Simulation summary

With PBEsol+SOC, we obtain for Fe7InCN in F-43m (remark: doubtful: it includes the strain energy of another functional's geometry) a Fe7InN2–Fe7InC2 mixing energy (Fm-3m endmembers as reference) of 7.070 meV per atom.